Simulation summary

## α-cristobalite SiO2(101) with a single-silanol surface concentration of 4.9 × 10¹⁴ cm⁻², reaction O-AlH2(NEtMe2)* + H2O → O-AlH(OH)(NEtMe2)* + H2 (co-reactant's ligand exchange; following O-H* + AlH3(NEtMe2) → O-AlH2(NEtMe2)* + H2; the grafted Al is bonded to one O of the surface), computational cell spanning 1.63 nm^2
transition-state theory on rev-vdW-DF2//r2SCAN+rVV10 results
remark: r2SCAN+rVV10 missed its lab check on barriers
log10 of the rate of crossing the barrier in s⁻¹ (from the gas at 1 Torr, per free site, 100 °C): 4.0
log10 of the rate of crossing the barrier in s⁻¹ (from the gas at 1 Torr, per free site, 200 °C): 3.4
log10 of the rate of crossing the barrier in s⁻¹ (from the gas at 1 Torr, per free site, 300 °C): 3.1
log10 of the rate of crossing the barrier in s⁻¹ (from the gas at 1 Torr, per free site, 400 °C): 2.8
log10 of the rate constant of crossing the barrier in s⁻¹ (from the adsorbed state, 100 °C): 5.9
log10 of the rate constant of crossing the barrier in s⁻¹ (from the adsorbed state, 200 °C): 7.1